First-principles data

α-alumina [R-3c, #167], complex of a C-on-O substitution and a Zn-on-Al substitution (C_O–Zn_Al), charge 0, spin 1/2, about C1 symmetry, nucleus: O with 4 Al at 1.83 to 1.98 Å, 2.5 Å from the atom with the most spin | hybrid DFT (HSE06) (remark: this charge is never the stable one) | ¹⁷O A-tensor eigenvalue of smallest magnitude -13.4 MHz | intermediate-magnitude principal value of the ¹⁷O hyperfine tensor -13.4 MHz | ¹⁷O principal hyperfine coupling constant (largest in magnitude) -41.1 MHz | core-polarisation term of the isotropic ¹⁷O HFCC 7.21 MHz
baddeleyite-type hafnium oxide, complex of a Ca-on-Hf substitution and a N-on-O substitution (Ca_Hf–N_O), charge +2, spin 1/2, on the O site with 3 Hf at a mean 2.08 Å, about C1 symmetry, nucleus: O with 3 Hf at 2.05 to 2.12 Å, 2.59 Å from the atom with the most spin | hybrid DFT (HSE06) | ¹⁷O A-tensor eigenvalue of smallest magnitude -0.72 MHz | intermediate-magnitude principal value of the ¹⁷O hyperfine tensor -0.86 MHz | ¹⁷O principal hyperfine coupling constant (largest in magnitude) -12.0 MHz | core-polarisation term of the isotropic ¹⁷O HFCC 2.87 MHz
monoclinic zirconia [P21/c, #14], complex of a Ta-on-Zr substitution and an Y-on-Zr substitution (Ta_Zr–Y_Zr), charge -1, spin 1/2, about C1 symmetry, nucleus: O with 3 Zr at 2.12 to 2.30 Å and 1 Ta at 2.19 Å, 2.19 Å from the atom with the most spin | hybrid DFT (HSE06) | ¹⁷O A-tensor eigenvalue of smallest magnitude 3.35 MHz | intermediate-magnitude principal value of the ¹⁷O hyperfine tensor 5.08 MHz | ¹⁷O principal hyperfine coupling constant (largest in magnitude) -6.80 MHz | core-polarisation term of the isotropic ¹⁷O HFCC 1.39 MHz